Calculated properties

Within HSEsol, Na<sub>2</sub>ZnS<sub>2</sub> [Ibam] is found to have a magnetic moment per atom of 0.00 μ_B/atom.
KVNiAs2 [P4/nmm] was studied in r2SCAN meta-GGA, where its magnetic moment per atom equals 0.00 μ_B/atom.
Cs<sub>5</sub>Ni<sub>4</sub>O<sub>9</sub> [Imm2] was studied in r2SCAN meta-GGA, where its magnetic moment per atom equals 0.00 μ_B/atom.
Within r2SCAN+U, K<sub>2</sub>CoGeO<sub>4</sub> [I-4] is found to have a magnetic moment per atom of 0.38 μ_B/atom.
Within r2SCAN meta-GGA, CsTlO<sub>2</sub> [P6<sub>3</sub>/mmc] is found to have a magnetic moment per atom of 0.00 μ_B/atom.
Within r2SCAN+U, CsCo<sub>2</sub>FeO<sub>6</sub> [I-42d] is found to have a magnetic moment per atom of 0.00 μ_B/atom.
Within r2SCAN meta-GGA, VO<sub>2</sub> [R-3] is found to have a magnetic moment per atom of 0.00 μ_B/atom.
CuAlGeSe4 [I-4] was studied in r2SCAN+rVV10, where its magnetic moment per atom equals 0.00 μ_B/atom.
ScU<sub>3</sub>O<sub>6</sub>(OH)<sub>6</sub> [R-3] was studied in r2SCAN+U, where its magnetic moment per atom equals 0.00 μ_B/atom.
Within r2SCAN meta-GGA, Ca<sub>2</sub>Mo<sub>3</sub>O<sub>8</sub> [R3m] is found to have a magnetic moment per atom of 0.00 μ_B/atom.
Within r2SCAN meta-GGA, AgRuO<sub>3</sub> [Fd-3m] is found to have a magnetic moment per atom of 0.00 μ_B/atom.
K<sub>10</sub>Pd<sub>2</sub>S<sub>7</sub> [P-1] was studied in r2SCAN+rVV10, where its magnetic moment per atom equals 0.00 μ_B/atom.
EuPtSn [Pnma] was studied in r2SCAN meta-GGA, where its magnetic moment per atom equals 0.00 μ_B/atom.
Within r2SCAN meta-GGA, NaLi<sub>2</sub>TaTe<sub>4</sub> [P-42m] is found to have a magnetic moment per atom of 0.00 μ_B/atom.
Within r2SCANh, LiScO<sub>2</sub> [R-3m] is found to have a magnetic moment per atom of 0.00 μ_B/atom.
VS [P6<sub>3</sub>/mmc] was studied in r2SCAN+rVV10, where its magnetic moment per atom equals 0.00 μ_B/atom.
YFeCo [Imma] was studied in GGA-PBEsol, where its magnetic moment per atom equals 0.91 μ_B/atom.
Tl2SnS3 [P21/m] was studied in r2SCAN meta-GGA, where its magnetic moment per atom equals 0.00 μ_B/atom.
Ti<sub>2</sub>MnCu [P4/nmm] was studied in r2SCAN meta-GGA, where its magnetic moment per atom equals 0.00 μ_B/atom.
Within r2SCAN meta-GGA, CoRhSi2 [P21] is found to have a magnetic moment per atom of 0.00 μ_B/atom.
Pd<sub>2</sub>BeAl [Fm-3m] was studied in r2SCAN meta-GGA, where its magnetic moment per atom equals 0.00 μ_B/atom.
Within r2SCAN meta-GGA, BaLu2ZnO5 [I4/mcm] is found to have a magnetic moment per atom of 0.00 μ_B/atom.
Within r2SCAN meta-GGA, ThGe2O6 [C2/m] is found to have a magnetic moment per atom of 0.00 μ_B/atom.
Within optB86b-vdW, SnO [Cmce] is found to have a magnetic moment per atom of 0.00 μ_B/atom.
Within r2SCAN meta-GGA, Ba<sub>2</sub>TiVO<sub>6</sub> [Fm-3m] is found to have a magnetic moment per atom of 0.10 μ_B/atom.
Within r2SCAN meta-GGA, RbK₃Cl₅ [C2/m] is found to have a magnetic moment per atom of 0.00 μ_B/atom.
Within r2SCAN+rVV10, Rb<sub>2</sub>OsCl<sub>6</sub> [I4/mmm] is found to have a magnetic moment per atom of 0.00 μ_B/atom.
Within r2SCAN+rVV10, TiTaTe [P4/nmm] is found to have a magnetic moment per atom of 0.00 μ_B/atom.
NaSbTe2 [R-3m] was studied in r2SCANh, where its magnetic moment per atom equals 0.00 μ_B/atom.
Th2SeS3 [Pmn21] was studied in rev-vdW-DF2, where its magnetic moment per atom equals 0.00 μ_B/atom.
Within r2SCAN meta-GGA, KCN [P2<sub>1</sub>/m] is found to have a magnetic moment per atom of 0.00 μ_B/atom.
Within r2SCAN+U, ZnMn2Cl6 [P42/mnm] is found to have a magnetic moment per atom of 0.00 μ_B/atom.